Computed values

At the DFT (r2SCAN) level, Li3BiTe4 (I4/mmm) shows a ΔH<sub>f</sub> of -0.56 eV atom⁻¹.